Task: estimate the r2SCAN and r2SCAN+rVV10 result for Hg3MgTe4 (Pmn2_1).
Answer: high-frequency dielectric constant 9.78, ionic permittivity 6.15, refractive index n 3.13, birefringence Δn 0.029, normal-incidence reflectivity from ε∞ 0.266 and electronic polarizability 49.0 Å³ per formula unit